Relaxed structures from a DFT study of interstitial O near the interface of SiO2 on the polar faces of GaN

They can include metastable forms and reference structures, such as a clean host or a free molecule. Learned potentials proposed many of the starting structures, and made any amorphous part.

A periodic cell (Ga79H6N75O74Si33, charge +1, net moment 1 μB), relaxed in HSE06:
267
Lattice="11.4786 0 0 -0.4415 11.4701 0 0.483 -0.349 25.1699" pbc="T T T"
N 8.441 7.201 0.52
N 2.286 8.845 0.451
N 4.575 11.107 0.607
N 9.362 4.181 0.704
N 3.207 5.73 0.719
N 0.101 6.477 0.721
N 5.394 8.008 0.693
N 6.229 4.879 0.751
N 10.691 9.559 0.834
N 1.87 0.454 0.858
N 10.293 1.186 0.912
N 7.174 1.923 0.902
N 0.992 3.467 0.85
N 7.701 10.347 0.855
N 4.089 2.719 0.97
Ga 4.056 9.344 1.217
Ga 3.701 0.879 1.343
Ga 7.993 5.429 1.26
Ga 1.863 7.056 1.26
Ga 10.236 7.731 1.251
Ga 7.178 8.543 1.322
Ga 1.009 10.085 1.318
Ga 6.737 0.111 1.377
Ga 8.954 2.43 1.428
Ga 2.744 3.994 1.433
Ga 11.103 4.735 1.355
Ga 4.979 6.2 1.37
Ga 0.544 1.702 1.49
Ga 5.857 3.184 1.522
Ga 9.436 10.887 1.49
N 1.878 7.042 3.246
N 10.23 7.771 3.246
N 4.071 9.314 3.222
N 6.724 0.119 3.341
N 3.657 0.888 3.329
N 11.124 4.719 3.317
N 8.034 5.493 3.252
N 4.963 6.255 3.315
N 7.164 8.532 3.277
N 1 10.064 3.285
N 0.562 1.677 3.414
N 8.925 2.439 3.384
N 5.843 3.191 3.437
N 2.744 3.976 3.37
N 9.394 10.843 3.419
Ga 1.891 0.376 3.944
Ga 9.351 4.242 3.948
Ga 3.194 5.768 3.94
Ga 0.103 6.516 3.886
Ga 8.481 7.257 3.918
Ga 5.391 8.047 3.916
Ga 2.329 8.808 3.918
Ga 10.718 9.537 3.933
Ga 7.605 10.312 3.949
Ga 4.519 11.076 3.949
Ga 10.265 1.175 3.998
Ga 7.164 1.899 3.992
Ga 4.06 2.676 3.99
Ga 0.978 3.472 3.985
Ga 6.293 4.995 3.97
N 1.873 0.377 5.905
N 10.26 1.174 5.949
N 7.144 1.912 5.932
N 4.053 2.687 5.948
N 0.977 3.455 5.923
N 9.346 4.25 5.905
N 6.28 4.999 5.923
N 3.204 5.759 5.894
N 0.112 6.509 5.866
N 8.477 7.271 5.886
N 5.404 8.045 5.899
N 2.333 8.815 5.888
N 10.718 9.552 5.902
N 7.596 10.318 5.909
N 4.514 11.083 5.922
Ga 6.723 0.129 6.544
Ga 3.626 0.89 6.54
Ga 0.572 1.664 6.536
Ga 8.906 2.458 6.505
Ga 5.832 3.213 6.537
Ga 2.73 3.99 6.54
Ga 11.125 4.722 6.511
Ga 1.883 7.029 6.499
Ga 10.246 7.763 6.488
Ga 1.005 10.075 6.525
Ga 9.37 10.835 6.485
Ga 8.027 5.509 6.576
Ga 4.96 6.265 6.557
Ga 7.169 8.542 6.552
Ga 4.091 9.304 6.563
N 8.88 2.464 8.435
N 1.902 7.038 8.442
N 9.374 10.841 8.439
N 6.726 0.142 8.509
N 3.609 0.893 8.505
N 0.585 1.646 8.505
N 5.816 3.225 8.492
N 2.7 4.005 8.488
N 11.12 4.695 8.463
N 4.964 6.265 8.527
N 10.243 7.759 8.453
N 7.191 8.551 8.533
N 0.999 10.076 8.52
N 8.008 5.517 8.552
N 4.105 9.305 8.557
Ga 10.233 1.197 8.964
Ga 4.027 2.721 9.047
Ga 0.137 6.494 8.996
Ga 10.688 9.543 8.965
Ga 7.134 1.949 9.111
Ga 0.965 3.437 9.147
Ga 9.343 4.22 9.097
Ga 2.308 8.788 9.133
Ga 7.628 10.348 9.13
Ga 4.516 11.131 9.107
Ga 1.878 0.372 9.2
Ga 6.241 4.979 9.218
Ga 3.194 5.764 9.17
Ga 8.507 7.28 9.197
Ga 5.453 8.011 9.181
N 10.187 1.319 10.841
N 3.968 2.756 10.937
N 0.218 6.432 10.867
N 10.476 9.78 10.934
N 9.327 4.238 11.042
N 7.09 1.966 11.07
N 3.213 5.762 11.102
N 2.38 8.793 11.103
N 7.655 10.398 11.089
N 4.492 11.148 11.104
N 0.916 3.369 11.177
N 6.192 4.954 11.239
N 8.528 7.279 11.202
N 5.504 8.034 11.21
N 1.906 0.368 11.303
Ga 4.163 9.318 11.429
Ga 11.116 4.722 11.562
Ga 9.327 11.148 11.647
Ga 6.726 0.185 11.706
Ga 3.735 1.063 11.734
Ga 0.408 1.548 11.677
Ga 8.862 2.483 11.655
Ga 5.692 3.127 11.718
Ga 2.706 3.99 11.782
Ga 7.975 5.446 11.761
Ga 1.877 6.978 11.781
Ga 10.325 7.268 11.836
Ga 7.272 8.634 11.887
Ga 4.901 6.263 11.956
O 11.026 9.088 11.959
Ga 1.355 10.071 12.1
O 10.916 0.329 13.106
O 10.668 5.867 13.104
O 4.875 2.05 13.206
H 2.692 3.921 13.311
H 1.623 7.004 13.292
O 6.648 -0.159 13.444
O 8.944 1.987 13.404
O 8.188 5.267 13.541
O 7.409 8.956 13.67
O 4.81 6.363 13.777
O 1.532 9.814 13.825
Si 9.83 0.933 14.236
Si 9.582 5.484 14.285
Si 7.087 10.369 14.4
O 8.516 11.127 14.716
Si 4.966 2.409 14.823
O 6.077 3.606 14.902
O 10.089 4.17 15.027
O 3.2 8.037 14.951
Si 3.968 6.628 15.133
Si 2.466 9.462 15.078
O 3.617 10.598 15.052
O 3.511 2.889 15.331
O 2.843 5.453 15.303
O 9.632 6.772 15.262
O 10.641 1.642 15.428
O 0.984 3.503 15.688
O 6.169 10.257 15.735
O 5.449 1.192 15.754
Si 2.503 4.005 15.936
Si 10.914 3.153 15.965
Si 4.804 11.078 16.041
O 7.428 5.761 16.05
Si 6.808 4.247 16.206
O 1.602 9.503 16.417
O 4.838 6.714 16.533
Si 8.558 6.887 16.462
O 7.921 3.215 16.744
O 8.233 8.463 16.688
O 10.531 9.816 16.881
O 5.657 4.387 17.337
O 10.377 3.256 17.498
O 2.64 4.111 17.514
Si 9.054 9.597 17.527
O 4.317 10.793 17.546
Si 0.508 9.549 17.576
O 8.134 10.913 17.725
Si 5.311 5.886 17.871
O 9.165 6.404 17.877
Si 8.847 3.133 18.083
O 0.528 8.131 18.371
O 0.9 10.774 18.57
O 6.65 6.38 18.686
O 8.613 1.758 18.87
Si 2.779 4.841 18.93
O 4.097 5.792 18.922
Si 8.046 0.26 19.042
O 9.424 9.158 19.044
Si 4.923 -0.211 19.088
O 8.395 4.308 19.109
Si 8.179 5.916 19.074
O 6.461 0.242 19.221
O 1.495 5.771 19.233
O 4.021 1.113 19.333
Si 1.016 7.257 19.647
O 2.941 3.62 19.947
O 4.061 9.999 20.04
Si 1.212 -0.158 20.098
O 1.659 1.382 20.299
Si 3.142 2.07 20.31
O 2.288 8.015 20.288
Si 9.472 10.058 20.399
O 8.185 11.021 20.381
O 8.637 6.575 20.463
O 10.723 11.066 20.541
O 11.264 7.067 20.702
Si 2.894 9.349 20.972
O 1.72 10.452 21.071
Si 9.795 7.313 21.322
O 9.52 8.897 21.502
O 3.948 2.187 21.7
O 5.351 0.039 22.343
O 3.251 8.923 22.503
Si 4.822 1.465 22.826
O 9.653 6.721 22.846
O 5.734 8.943 23.413
O 4.921 4.481 23.5
O 1.126 7.628 23.525
O 6.021 2.234 23.604
O 9.768 2.219 23.626
O 8.354 4.403 23.645
O 11.057 4.571 23.553
O 2.325 5.027 23.567
O 1.11 1.169 23.748
O 6.965 6.551 23.666
O 7.775 -0.262 23.827
O 4.264 6.906 23.816
O 8.313 8.621 23.839
Si 2.283 8.685 23.799
O 9.896 10.638 23.847
Ga 5.592 10.68 23.778
Ga 0.759 5.879 23.925
Si 8.516 7.036 23.95
O 1.625 10.178 23.892
O 3.69 1.001 23.963
Si 9.781 3.757 24.049
Ga 6.594 3.998 23.966
Ga 10.841 0.88 24.1
Si 3.771 5.375 24.09
Si 5.727 7.546 24.092
Si 2.299 0.257 24.267
Si 8.431 10.153 24.256
H 7.624 1.542 25.048
H 1.486 3.064 24.998
H 11.12 9.335 24.989
H 4.658 2.392 25.126

A periodic cell (Ga79H6N75O74Si33, charge -1, net moment 1 μB), relaxed in HSE06:
267
Lattice="11.4786 0 0 -0.4415 11.4701 0 0.483 -0.349 25.1699" pbc="T T T"
N 2.254 8.87 0.43
N 8.421 7.233 0.49
N 4.547 11.127 0.598
N 9.328 4.207 0.693
N 6.204 4.901 0.739
N 3.18 5.753 0.705
N 0.071 6.499 0.709
N 5.373 8.025 0.677
N 1.832 0.472 0.849
N 0.961 3.49 0.845
N 10.659 9.584 0.818
N 7.669 10.363 0.819
N 10.258 1.214 0.904
N 7.141 1.944 0.895
N 4.059 2.746 0.968
Ga 10.206 7.755 1.249
Ga 4.028 9.361 1.212
Ga 3.668 0.902 1.341
Ga 7.965 5.462 1.26
Ga 1.833 7.077 1.258
Ga 7.153 8.562 1.317
Ga 0.975 10.103 1.321
Ga 6.709 0.128 1.379
Ga 8.918 2.457 1.433
Ga 2.712 4.019 1.438
Ga 11.07 4.758 1.358
Ga 4.95 6.221 1.37
Ga 0.51 1.725 1.495
Ga 5.828 3.208 1.528
Ga 9.398 10.908 1.48
N 7.992 5.517 3.246
N 1.837 7.055 3.233
N 10.184 7.789 3.229
N 4.031 9.329 3.205
N 6.686 0.137 3.331
N 3.619 0.908 3.314
N 11.081 4.738 3.307
N 4.924 6.271 3.305
N 7.125 8.551 3.262
N 0.959 10.082 3.272
N 0.52 1.698 3.407
N 8.881 2.461 3.378
N 5.804 3.213 3.436
N 2.704 3.995 3.366
N 9.346 10.863 3.399
Ga 1.852 0.397 3.947
Ga 0.056 6.537 3.893
Ga 8.438 7.28 3.935
Ga 5.351 8.062 3.924
Ga 2.288 8.821 3.918
Ga 10.671 9.555 3.931
Ga 10.22 1.192 4.003
Ga 7.121 1.916 4.008
Ga 4.021 2.693 4.004
Ga 0.935 3.494 3.995
Ga 9.308 4.263 3.961
Ga 6.25 5.017 3.991
Ga 3.156 5.786 3.955
Ga 7.561 10.328 3.963
Ga 4.477 11.093 3.953
N 1.829 0.399 5.886
N 10.205 1.185 5.936
N 7.092 1.927 5.937
N 4.009 2.699 5.948
N 0.925 3.478 5.92
N 9.295 4.267 5.904
N 6.227 5.019 5.934
N 3.16 5.772 5.895
N 0.049 6.529 5.851
N 8.419 7.294 5.89
N 5.351 8.055 5.887
N 2.28 8.818 5.866
N 10.661 9.566 5.872
N 7.538 10.329 5.909
N 4.464 11.097 5.908
Ga 0.517 1.679 6.541
Ga 8.857 2.472 6.523
Ga 11.074 4.748 6.535
Ga 1.819 7.032 6.507
Ga 10.191 7.79 6.519
Ga 0.948 10.089 6.512
Ga 9.318 10.842 6.499
Ga 6.666 0.14 6.572
Ga 3.579 0.899 6.564
Ga 5.783 3.232 6.571
Ga 2.683 4 6.559
Ga 7.977 5.529 6.603
Ga 4.908 6.289 6.603
Ga 7.1 8.556 6.59
Ga 4.036 9.316 6.565
N 8.825 2.477 8.439
N 1.818 7.014 8.427
N 0.942 10.092 8.447
N 9.307 10.845 8.426
N 6.657 0.149 8.522
N 3.562 0.898 8.515
N 0.517 1.659 8.482
N 5.766 3.247 8.516
N 2.652 4.001 8.49
N 11.065 4.723 8.469
N 10.172 7.795 8.459
N 4.029 9.313 8.515
N 7.955 5.534 8.558
N 4.904 6.292 8.569
N 7.085 8.562 8.558
Ga 10.171 1.194 8.976
Ga 10.654 9.586 9.044
Ga 7.082 1.956 9.141
Ga 3.978 2.727 9.082
Ga 9.293 4.236 9.127
Ga 0.052 6.524 9.06
Ga 2.234 8.784 9.093
Ga 1.803 0.366 9.188
Ga 0.903 3.447 9.161
Ga 3.125 5.766 9.195
Ga 8.427 7.309 9.224
Ga 7.569 10.354 9.158
Ga 4.45 11.097 9.155
Ga 6.197 5.006 9.272
Ga 5.327 8.065 9.287
N 10.127 1.238 10.846
N 0.046 6.527 10.948
N 3.929 2.74 10.979
N 9.278 4.223 11.043
N 2.205 8.74 10.974
N 10.646 9.667 10.963
N 7.053 1.961 11.083
N 0.848 3.388 11.132
N 3.13 5.737 11.118
N 7.616 10.396 11.1
N 4.422 11.113 11.132
N 1.817 0.344 11.232
N 8.444 7.332 11.21
N 6.18 4.986 11.284
N 5.303 8.116 11.309
Ga 3.604 0.992 11.602
Ga 0.357 1.552 11.646
Ga 11.046 4.771 11.63
Ga 10.29 7.833 11.631
Ga 9.421 10.968 11.576
Ga 6.672 0.171 11.71
Ga 8.844 2.448 11.662
Ga 5.667 3.137 11.766
Ga 2.622 3.97 11.8
Ga 8.009 5.491 11.81
Ga 1.765 6.99 11.787
Ga 3.826 9.366 11.754
Ga 7.139 8.652 11.897
Ga 0.975 9.925 11.909
Ga 4.829 6.28 11.96
O 11.228 8.79 12.975
O 10.997 0.369 13.091
O 5.006 2.181 13.273
H 2.598 3.859 13.329
O 11.085 5.326 13.35
H 1.792 7.02 13.322
O 2.463 9.793 13.3
O 9.048 2.079 13.433
O 6.657 -0.088 13.473
O 8.424 5.319 13.551
O 7.355 8.995 13.678
O 4.834 6.303 13.797
Si 9.912 0.967 14.206
Si 9.828 5.372 14.326
Si 7.125 10.43 14.386
O 8.576 11.159 14.663
Si 5.087 2.5 14.863
Si 2.708 9.509 14.908
O 6.222 3.668 14.994
O 3.428 8.094 15.094
Si 4.069 6.613 15.176
O 3.693 10.728 15.228
O 3.613 2.97 15.349
O 9.836 6.726 15.261
O 10.725 1.62 15.443
O 9.99 4.147 15.36
O 2.87 5.519 15.388
O 5.553 1.298 15.841
O 1.037 3.514 15.766
O 6.278 10.351 15.777
Si 2.561 4.035 15.953
O 1.465 9.558 15.955
Si 10.976 3.105 16.061
O 7.593 5.73 16.126
Si 4.938 11.186 16.124
Si 6.974 4.225 16.305
Si 8.752 6.853 16.439
O 4.984 6.65 16.552
O 8.364 8.429 16.652
O 8.018 3.139 16.884
O 10.581 9.887 16.892
Si 0.633 9.581 17.343
O 2.774 4.089 17.534
O 5.828 4.365 17.451
Si 9.119 9.579 17.521
O 10.52 3.105 17.636
O 4.504 10.856 17.639
O 8.205 10.897 17.795
Si 5.457 5.873 17.909
O 9.323 6.419 17.897
Si 8.981 3.092 18.189
O 0.719 8.181 18.197
O 1.164 10.771 18.343
O 6.786 6.395 18.729
Si 2.895 4.872 18.915
O 4.221 5.809 18.947
O 8.729 1.745 19.026
O 9.465 9.072 19.027
Si 8.169 0.244 19.135
O 1.608 5.82 19.144
Si 8.325 5.934 19.08
Si 5.066 -0.172 19.177
O 8.563 4.328 19.167
O 6.597 0.254 19.386
O 4.181 1.167 19.399
Si 1.12 7.31 19.52
Si 1.356 -0.151 19.861
O 3.022 3.676 19.974
O 1.74 1.404 20.097
O 4.178 10.018 20.091
O 2.37 8.058 20.215
O 10.854 11.052 20.232
Si 3.202 2.112 20.284
Si 9.622 10.024 20.332
O 8.33 10.968 20.446
O 8.752 6.615 20.475
O 11.368 7.097 20.585
Si 2.951 9.379 20.942
O 1.79 10.499 20.939
Si 9.935 7.339 21.301
O 9.766 8.936 21.497
O 3.874 2.199 21.745
O 5.318 0.064 22.356
O 3.224 8.95 22.49
Si 4.787 1.486 22.843
O 9.721 6.764 22.838
O 5.727 8.968 23.404
O 4.903 4.504 23.489
O 11.044 4.58 23.547
O 2.307 5.067 23.548
O 1.1 7.651 23.501
O 9.742 2.247 23.609
O 5.994 2.258 23.603
O 8.334 4.429 23.619
O 6.978 6.593 23.635
O 1.086 1.204 23.739
O 7.752 -0.234 23.799
O 4.265 6.925 23.795
Si 2.25 8.716 23.782
O 8.333 8.66 23.764
Ga 5.57 10.703 23.786
O 9.877 10.683 23.829
Ga 0.735 5.903 23.925
Si 8.537 7.077 23.909
O 1.592 10.212 23.855
O 3.668 1.016 23.986
Si 9.756 3.782 24.042
Ga 6.575 4.023 23.966
Ga 10.817 0.919 24.105
Si 3.754 5.403 24.08
Si 5.726 7.566 24.078
Si 8.412 10.183 24.224
Si 2.265 0.282 24.266
H 7.589 1.564 25.042
H 1.455 3.085 24.994
H 11.089 9.357 24.974
H 4.63 2.426 25.126

A periodic cell (Ga79H6N75O74Si33, charge -1, net moment 1 μB), relaxed in HSE06:
267
Lattice="11.4786 0 0 -0.4415 11.4701 0 0.483 -0.349 25.1699" pbc="T T T"
N 2.296 8.866 0.44
N 8.454 7.224 0.505
N 4.587 11.13 0.604
N 9.374 4.203 0.698
N 6.241 4.898 0.744
N 3.216 5.75 0.717
N 0.112 6.497 0.719
N 5.405 8.027 0.69
N 1.004 3.489 0.849
N 10.705 9.582 0.824
N 7.713 10.367 0.84
N 1.883 0.479 0.85
N 10.305 1.209 0.904
N 7.188 1.944 0.894
N 4.102 2.741 0.965
Ga 4.067 9.365 1.222
Ga 8.007 5.452 1.266
Ga 1.873 7.078 1.269
Ga 10.249 7.754 1.256
Ga 7.192 8.562 1.325
Ga 1.022 10.107 1.323
Ga 6.752 0.131 1.384
Ga 3.714 0.902 1.354
Ga 8.967 2.452 1.436
Ga 2.756 4.014 1.444
Ga 11.114 4.757 1.367
Ga 4.99 6.218 1.375
Ga 0.556 1.725 1.496
Ga 5.872 3.204 1.526
Ga 9.447 10.907 1.488
N 1.889 7.062 3.243
N 10.242 7.792 3.236
N 4.083 9.334 3.215
N 6.742 0.141 3.336
N 3.673 0.91 3.325
N 11.137 4.742 3.317
N 8.05 5.513 3.251
N 4.974 6.272 3.311
N 7.179 8.551 3.27
N 1.016 10.087 3.277
N 0.575 1.701 3.409
N 8.941 2.46 3.38
N 5.86 3.21 3.434
N 2.756 3.998 3.372
N 9.408 10.864 3.405
Ga 0.111 6.54 3.905
Ga 8.498 7.278 3.935
Ga 5.404 8.065 3.923
Ga 2.341 8.827 3.93
Ga 10.732 9.558 3.941
Ga 1.905 0.401 3.957
Ga 10.279 1.192 4.012
Ga 7.183 1.919 4.01
Ga 4.076 2.699 4.005
Ga 0.987 3.494 4.005
Ga 9.367 4.259 3.969
Ga 6.306 5.016 3.982
Ga 3.204 5.791 3.959
Ga 7.623 10.332 3.96
Ga 4.535 11.097 3.959
N 1.891 0.409 5.897
N 10.277 1.185 5.944
N 7.168 1.932 5.939
N 4.073 2.712 5.947
N 0.983 3.482 5.931
N 9.367 4.262 5.913
N 6.293 5.019 5.921
N 3.212 5.784 5.901
N 0.117 6.537 5.865
N 8.495 7.291 5.888
N 5.415 8.061 5.886
N 2.346 8.829 5.883
N 10.739 9.573 5.885
N 7.617 10.338 5.902
N 4.536 11.104 5.914
Ga 8.936 2.466 6.543
Ga 1.88 7.049 6.531
Ga 10.263 7.8 6.531
Ga 1.022 10.103 6.538
Ga 9.395 10.844 6.514
Ga 6.747 0.145 6.568
Ga 3.645 0.911 6.553
Ga 0.579 1.685 6.566
Ga 5.854 3.233 6.56
Ga 2.741 4.009 6.56
Ga 11.141 4.759 6.553
Ga 8.044 5.523 6.59
Ga 4.971 6.285 6.579
Ga 7.177 8.563 6.561
Ga 4.105 9.324 6.571
N 9.403 10.837 8.438
N 6.757 0.154 8.515
N 3.645 0.92 8.495
N 0.586 1.671 8.509
N 8.923 2.462 8.461
N 5.847 3.245 8.5
N 2.711 4.019 8.489
N 11.139 4.751 8.492
N 8.024 5.516 8.539
N 4.971 6.279 8.537
N 1.881 7.05 8.463
N 10.249 7.816 8.472
N 7.18 8.57 8.511
N 4.122 9.325 8.535
N 1.043 10.122 8.484
Ga 10.253 1.166 9.048
Ga 7.167 1.962 9.136
Ga 4.051 2.746 9.059
Ga 9.37 4.231 9.133
Ga 0.111 6.552 9.104
Ga 2.322 8.811 9.13
Ga 10.752 9.602 9.082
Ga 4.542 11.144 9.122
Ga 1.905 0.416 9.217
Ga 0.964 3.461 9.184
Ga 3.19 5.783 9.188
Ga 8.491 7.296 9.18
Ga 5.453 8.034 9.208
Ga 7.668 10.35 9.166
Ga 6.263 5 9.25
N 10.205 1.142 10.919
N 4.003 2.786 10.937
N 9.354 4.201 11.047
N 0.094 6.583 11.007
N 10.925 9.643 11.001
N 7.129 1.971 11.081
N 3.18 5.78 11.106
N 8.476 7.282 11.125
N 2.38 8.804 11.063
N 7.73 10.37 11.095
N 4.537 11.159 11.104
N 0.897 3.414 11.155
N 5.471 8.05 11.215
N 1.957 0.446 11.252
N 6.226 4.977 11.266
Ga 4.127 9.344 11.46
Ga 10.267 7.852 11.639
Ga 6.81 0.164 11.682
Ga 3.756 1.074 11.718
Ga 0.417 1.564 11.71
Ga 8.937 2.411 11.673
Ga 5.728 3.138 11.723
Ga 11.101 4.799 11.665
Ga 2.688 3.997 11.773
Ga 8.057 5.469 11.76
Ga 1.844 7.027 11.814
Ga 9.564 10.816 11.77
Ga 4.888 6.275 11.949
Ga 7.276 8.635 11.893
Ga 1.138 10.079 11.863
O 9.827 9.138 12.928
O 11.081 0.443 13.198
O 4.86 2.089 13.207
H 2.687 3.918 13.3
H 1.712 7.015 13.332
O 6.673 -0.009 13.448
O 11.043 5.354 13.385
O 9.048 2.07 13.454
O 8.374 5.319 13.52
O 1.565 9.799 13.602
O 7.17 8.989 13.68
O 4.752 6.328 13.78
Si 9.897 0.958 14.248
Si 9.759 5.371 14.328
Si 7.056 10.444 14.373
O 8.537 11.133 14.643
Si 4.921 2.451 14.811
O 6.078 3.606 14.915
O 3.182 8.075 14.934
Si 2.408 9.492 14.918
O 3.578 10.624 14.969
Si 3.912 6.647 15.119
O 3.458 2.954 15.29
O 2.759 5.503 15.348
O 9.737 6.717 15.27
O 9.879 4.137 15.352
O 10.601 1.605 15.553
O 6.148 10.366 15.73
O 5.334 1.235 15.776
O 0.903 3.523 15.785
Si 2.434 4.032 15.933
O 7.439 5.745 16.044
Si 4.734 11.108 15.99
Si 10.845 3.112 16.103
Si 6.812 4.239 16.217
O 1.521 9.562 16.259
Si 8.616 6.839 16.413
O 4.796 6.735 16.523
O 8.261 8.42 16.644
O 7.851 3.173 16.84
O 10.509 9.848 16.881
O 5.637 4.41 17.326
O 2.662 4.08 17.512
Si 0.513 9.57 17.488
Si 9.036 9.571 17.493
O 4.224 10.784 17.492
O 10.344 3.147 17.665
O 8.119 10.891 17.721
Si 5.289 5.906 17.845
O 9.155 6.374 17.873
Si 8.787 3.1 18.166
O 0.563 8.151 18.298
O 0.946 10.77 18.51
O 6.624 6.399 18.677
Si 2.772 4.838 18.907
O 4.082 5.798 18.916
Si 4.862 -0.231 19.028
Si 7.996 0.21 19.038
O 8.506 1.732 18.96
O 9.389 9.112 19.015
Si 8.149 5.92 19.06
O 6.411 0.151 19.186
O 8.345 4.31 19.164
O 1.476 5.767 19.177
O 4.011 1.127 19.294
Si 0.999 7.256 19.579
Si 1.195 -0.171 20.033
O 2.912 3.627 19.95
O 3.985 10.004 20.006
O 1.66 1.36 20.277
Si 3.133 2.072 20.281
O 2.262 7.986 20.27
Si 9.454 10.039 20.347
O 8.603 6.6 20.45
O 8.137 10.959 20.373
O 10.684 11.081 20.419
O 11.239 7.062 20.627
Si 2.84 9.333 20.945
O 1.638 10.408 21.044
Si 9.787 7.318 21.284
O 9.558 8.909 21.479
O 3.951 2.18 21.667
O 5.348 0.043 22.347
O 3.232 8.922 22.473
Si 4.827 1.479 22.806
O 9.652 6.736 22.818
O 5.731 8.963 23.414
O 4.924 4.493 23.503
O 11.061 4.6 23.545
O 1.119 7.655 23.526
O 9.788 2.244 23.614
O 6.032 2.253 23.569
O 8.36 4.414 23.635
O 2.332 5.057 23.562
O 1.119 1.19 23.739
O 6.976 6.575 23.658
O 7.785 -0.243 23.811
O 4.277 6.922 23.809
O 8.328 8.646 23.814
Si 2.286 8.706 23.791
Ga 5.6 10.702 23.786
O 9.905 10.665 23.832
Ga 0.766 5.903 23.932
Si 8.53 7.061 23.934
O 1.65 10.209 23.878
O 3.695 1.042 23.952
Si 9.791 3.779 24.047
Ga 6.601 4.013 23.966
Ga 10.853 0.903 24.104
Si 3.779 5.395 24.094
Si 5.737 7.566 24.093
Si 8.442 10.175 24.244
Si 2.312 0.285 24.265
H 7.642 1.561 25.041
H 1.499 3.089 24.998
H 11.136 9.353 24.979
H 4.661 2.413 25.121
